Cs2SrBr3Cl in Immm by HSE06 hybrid DFT => calculated smallest valence-to-conduction band separation at the same k-point 5.64 eV, calculated fundamental gap including spin–orbit effects 5.49 eV
NaSb₂F₇·H₂O in P2₁/c by HSE06 hybrid DFT => calculated smallest valence-to-conduction band separation at the same k-point 5.88 eV, calculated fundamental gap including spin–orbit effects 5.85 eV, calculated lowest direct bandgap including spin-orbit interaction 5.85 eV
BaBi2Se4 in Cmcm by r2SCAN+rVV10 => calculated smallest valence-to-conduction band separation at the same k-point 0.89 eV, calculated fundamental gap including spin–orbit effects 0.24 eV
AmFr₂F₈ in I4/mmm by HSE06 hybrid DFT => calculated smallest valence-to-conduction band separation at the same k-point 2.47 eV
Ag₂CsBr₂Cl in Cmcm by HSE06 hybrid DFT => calculated smallest valence-to-conduction band separation at the same k-point 3.52 eV, calculated fundamental gap including spin–orbit effects 3.44 eV
Sr₄SeS₃ in C2/m by HSE06 hybrid DFT => calculated smallest valence-to-conduction band separation at the same k-point 3.67 eV, calculated fundamental gap including spin–orbit effects 3.21 eV
Na3AuO2 in Ibam by HSE06 hybrid DFT => calculated smallest valence-to-conduction band separation at the same k-point 2.59 eV, calculated fundamental gap including spin–orbit effects 2.34 eV, calculated lowest direct bandgap including spin-orbit interaction 2.48 eV
Gd₄Se₃S₄ in C2/m by HSE06 hybrid DFT => calculated smallest valence-to-conduction band separation at the same k-point 2.63 eV